DFT results

Within DFT (PBEsol), BaSnO3 (perovskite) (coherently strained (001) film, biaxial ε∥ = -3%, I4/mcm symmetry) (remark: not checked against measurements) is found to have a strain energy with respect to the stress-free structure of 111.2 meV per formula unit and an in-plane stress (σxx + σyy)/2 (tensile positive) of -8.9 GPa.

perovskite SrSnO3 ((111) film at -2% biaxial strain, space group P21/c) was studied in DFT (PBEsol) (remark: not checked against measurements), where its strain energy with respect to the stress-free structure equals 45.9 meV per formula unit and its in-plane stress (σxx + σyy)/2 (tensile positive) equals -5.9 GPa.